With RPBE on r2SCAN geometries, we obtain for one impact of a neutral 25 eV Ar atom on Si(100)-(2×1), with one H on each dimer atom (incident along the normal, on a line that passes 0.35 Å from H 1.4 Å above the top and 0.28 Å from Si at the top, slab at 0 K) (remark: not checked against measurements; a longer run might end differently; one trajectory, not a mean) a ΔE from the pre-impact slab and free projectile to the relaxed slab and everything that left it, at rest of 2.54 eV.